Computed values

r2SCAN run on TaOCl2 (space group P6/mmm) finished: volume = 30.1 Å^3/atom
r2SCAN run on TmAsS (space group Pnma, no. 62) finished: E_f = -1.76 eV/atom